Simulation summary

We ran DFT-PBEsol on BeNi2Si [P4/mmm] and found that its DOS near EF (about ±0.4 eV) is 0.451 states/eV per atom.